DFT results

formula, case, theory, remark, result
Ruddlesden-Popper phase Sr₂ZrO₄, "(001)-oriented film, -2% in-plane biaxial strain, Pbca phase", PBEsol, not checked against measurements, "lowest zone-centre optical mode frequency (28-atom cell, LO–TO splitting neglected) 65 cm⁻¹; highest Γ-point optical phonon frequency (28-atom cell, without LO-TO splitting) 781 cm⁻¹"
"(La, Al) co-substituted perovskite SrTiO₃ (1 La on Sr sites and 1 Al on Ti sites per 4 formula units)", "most stable configuration found, (111)-oriented film, +2% in-plane biaxial strain, P1 symmetry", PBEsol, not checked against measurements; for one orientation of the dopants, "lowest zone-centre optical mode frequency (20-atom cell, LO–TO splitting neglected) 63 cm⁻¹; highest Γ-point optical phonon frequency (20-atom cell, without LO-TO splitting) 782 cm⁻¹"
"(Y, F) co-substituted perovskite BaTiO₃ (1 Y on Ti sites and 1 F on O sites per 8 formula units)", "most stable configuration found, fully relaxed cell, P1 symmetry", PBEsol, not checked against measurements, "lowest zone-centre optical mode frequency (40-atom cell, LO–TO splitting neglected) 84 cm⁻¹; highest Γ-point optical phonon frequency (40-atom cell, without LO-TO splitting) 794 cm⁻¹"
anatase TiO2 with 1 Si for Ti in 8 formula units, "(001) film at 0% biaxial strain, space group P-42m", PBEsol, not checked against measurements, "lowest zone-centre optical mode frequency (24-atom cell, LO–TO splitting neglected) 70 cm⁻¹; highest Γ-point optical phonon frequency (24-atom cell, without LO-TO splitting) 827 cm⁻¹"